Compound  System  Method  Remark  Band composition (share of the assigned motion) [%]
a-SiO₂ (4.1 OH/nm²)  band of the bend of OH bonded to Si (mixed with the motion of the slab's own bonds; Si-O stretch of OH bonded to Si; the 2nd highest in wavenumber of 3 such; one mode per cell) at the reacting site before the step O-H* + SiMe3(NMe2) → O-SiMe2(NMe2)* + CH4, 1.5 nm² cell  r2SCAN+rVV10  one small patch, and a learned potential made the glass; less sure, as it couples to atoms that were held  59
clean β-Si₃N₄(0001) surface  band of the rock of CH3 bonded to C (mixed with the rock of CH3 bonded to N; rock of CH2 bonded to C and N; the 2nd highest in wavenumber of 3 such; 3 modes per cell) at the reacting site after the step Hf(NEtMe)4 → Hf(NEtMe)3* + NEtMe*, 1.5 nm² cell  r2SCAN+rVV10  the product may have lower forms  36